According to r²SCAN+rVV10, a (10$\bar{1}$1) slab of Sr$_2$LiSbTe [P6$_3$/mmc] (remark: may be polar) has a surface energy γ of 0.80 J/m2. At the DFT (r2SCAN) level, a (001) slab of Zr$_3$Sc$_7$Na$_3$S$_{15}$ [Cm] shows a surface energy γ of 0.35 J/m2. At the DFT (r2SCAN) level, the (110) surface of Lu2Si2O7 [Fd-3m] (remark: may be polar) shows a surface energy γ of 1.73 J/m2. At the DFT (r2SCAN) level, the (0001) surface of Hf3TaWSi3N [P-31m] shows a surface energy γ of 2.45 J/m2.